methylated a-SiO₂ slab modeling SiOCH, bearing 2.8 Si-CH₃ groups and 1.4 OH groups per nm², reaction O-H* + Ru(PhEt)(Et-chd) → O-Ru(PhEt)(Et-chd·H)* (Ru(PhEt)(Et-chd) = (1-ethyl-1,4-cyclohexadiene)(ethylbenzene)ruthenium) at a full inhibitor layer of bis(dimethylamino)dimethylsilane (bound by SiMe2(NMe2)2 + H* → SiC4H12N* + C2H7N; 0.7 per nm²), lateral cell area 1.45 nm², under 10 Pa of gas / transition-state theory on HSE06-D3(BJ)//r2SCAN+rVV10 (remark: not checked against measurements; one patch of a glass that a learned potential made; the slab may have a lower form; with estimated vibrations) / Arrhenius activation energy of the reaction from the adsorbed state (250 °C) 1.94 eV / log10 of the rate constant of the reaction from the adsorbed state in s⁻¹ (250 °C) -6.0 / log10 of the reverse rate constant in s⁻¹ (250 °C) 2.8 / log10 of the forward rate per site in s⁻¹, ignoring the reverse reaction (250 °C) -14.4